PBEsol ΔSCF on r2SCAN geometries predicts that Si on C's site next to vanadium (V, which isn't a vacancy) on Si's site in 4H-SiC (P63mc) (4H polytype, charge +1, on the C site with 4 Si at 1.89 Å and the Si site with 4 C at 1.88 to 1.89 Å, atom: V with 4 C at 1.91 to 2.37 Å and 4 Si at 2.29 to 2.63 Å, part of the defect) (remark: such values missed their lab check, which had only other elements; less sure, as charge may have moved towards the hole) has a core-level shift of the V 2p binding energy, referenced to vanadium (V) substituting for Si in charge state +1 of -0.79 eV.